First-principles data

Calculations on Sr2AgIn3Sn4 (space group P-4m2) with r2SCAN yield a L* (CIELAB colour) of 81, an a* value of 4, a CIE 1976 b* coordinate of -2 and a C* (CIELAB color) of 5. With r2SCAN+rVV10, we obtain for TaTeS (space group P21/m) a bulk modulus K of 41 GPa.